DFT results

According to PBE+D3(BJ), SnGeSi6O16 (space group C2/m, No. 12) has a conduction-band effective mass of 0.40 m_0.